First-principles data

- trigonal S1 Te2 Zn3 (space group P3m1), +0.5% uniaxial strain along [1-100]: DFT (PBEsol) volume 25.0 Å³ per atom
- Sn3Bi (space group I-42d): r2SCAN+rVV10 N(E) within ~0.2 eV of EF 0.460 states/eV per atom
- rhombohedral As1 F6 Mo1 (space group R-3): DFT (PBEsol) maximum site-projected spin moment 2.443 μB, median energy of optical transitions 7.090 eV
- tetragonal Bi1 P1 Se1 Sr4 (space group I4mm): DFT (PBEsol) (remark: doubtful: the gap is so narrow that the bands may be inverted) me* 0.06 m0